Calculated properties

La6CN2 (P-1), (110) surface, 6.2 Å film / PBEsol / electron work function: 2.64 eV
Ga₃PtRu₂, slab model of the (010) surface, about 13 Å thick ({110} on the underlying cubic axes), with Cu for the outermost Ru / PBEsol / electron work function: 4.83 eV
(100)-oriented CuMnNi₂ surface (I4/mmm), 7.2 Å film / HSEsol / electron work function: 4.38 eV
(110)-oriented Al₄Ni₃Rh surface (P4/mmm), 10.2 Å film / HSE06 / electron work function: 4.85 eV